DFT results

- monoclinic HfO2 in P21/c, N on O's site, charge -1, at a 4-fold site of O, C1 symmetry: PBEsol at r2SCAN's lattice mean distance from N to 4 Hf neighbours (for the defect's N) 2.135 Å